With r2SCAN, we obtain for cubic YPt(1 1 0) surface in Pm-3m, #221 a WF of 3.21 eV.